DFT results

Q: What does DFT-LDA give for cubic TaIrSi (No. 216)?
A: The average electron effective mass is 0.23 m₀.

Task: estimate the r2SCAN meta-GGA result for rhombohedral In6Si5 (No. 167).
Answer: average volume per atom 23.9 Å³/atom

Task: estimate the DFT-LDA result for orthorhombic HgZn3SeTe3 (No. 25).
Answer: E_f -0.39 eV per atom

Task: estimate the HSE06 hybrid DFT result for orthorhombic Ga3AsN2 (No. 36).
Answer: E_f -0.34 eV per atom

Q: What does HSE06 hybrid DFT give for monoclinic La2NiPtSi2 (No. 7)?
A: The average volume per atom is 21.2 Å³/atom.

Task: estimate the DFT (PBEsol) result for trigonal RbMgScCl6 (No. 149) (remark: doubtful).
Answer: orientationally averaged effective hole mass (harmonic average) 2.986 m₀

Q: What does DFT (PBEsol) give for hcp lutecium (+1% isotropic strain within the (11-20) plane) (remark: without LO-TO splitting)?
A: The highest phonon wavenumber at q = 0 (without LO–TO splitting) is 122 cm^-1.

Task: estimate the r2SCAN meta-GGA result for tetragonal BaRh2AsP (No. 107).
Answer: calculated bandgap energy 0.00 eV

Q: What does SCAN+rVV10 give for tetragonal NaMnSe2 (No. 119)?
A: The density of states within about 0.2 eV of the Fermi energy is 0.344 states/eV per atom, the average band velocity magnitude at E_F is 4.119 10⁵ m/s, the spin polarization ratio near the Fermi energy is 99.98 % and the maximum local spin moment is 4.024 μB.

Task: estimate the r2SCAN meta-GGA result for rhombohedral Pb4HgS2Se3 (No. 160).
Answer: average electron effective mass 0.17 m₀

Task: estimate the HSE06+D3(BJ) result for tetragonal Ta2Se (No. 129) (uniaxially strained by -0.8% along [110]).
Answer: density of states within about 0.2 eV of the Fermi energy 0.398 states/eV per atom, strain energy per atom 1.226 meV per atom and uniaxial stress (+ tensile, − compressive) -2.890 GPa

Q: What does HSE06 hybrid DFT give for orthorhombic MgPd5 (No. 65)?
A: The calculated bandgap energy is 0.00 eV.

Q: What does AFQMC give for fluorite calcium difluoride?
A: The cohesive energy (E_coh) is 5.449 eV per atom.
Experimentally, it has a cohesive energy of 370 kcal/mol (total bonding energy per mole of formula units).

Task: estimate the G0W0+BSE result for cubic Ba2AlTaO6 (barium aluminum tantalate) (No. 225).
Answer: electron–hole binding energy of the lowest direct excitonic state 0.961 eV and real part of the complex refractive index at 589 nm with excitonic effects 2.072

Q: What does DFT (PBEsol) give for TiTaCr4 (F-43m)?
A: The ν_H is 0.332, the v_L (polycrystal) is 6.262 km s⁻¹, the v_t (polycrystal) is 3.141 km s⁻¹ and the Θ_D (elastic) is 443.8 K.

Q: What does DFT (PBEsol) give for Al3As2N (Cmc21)?
A: The v_L (polycrystal) is 6.613 km s⁻¹, the v_t (polycrystal) is 3.618 km s⁻¹ and the Θ_D (elastic) is 462.2 K.